{"formula": "half-Heusler ScPtSb", "sg": "#216", "xc": "PET-OMAD-S (machine-learned potential)", "Hill shear modulus [GPa]": 53.17, "VRH Young's modulus [GPa]": 137.4, "stiffness matrix element C11 [GPa]": 166.4, "stiffness matrix element C12 [GPa]": 82.30, "stiffness matrix element C44 [GPa]": 62.19, "ν_H": 0.292}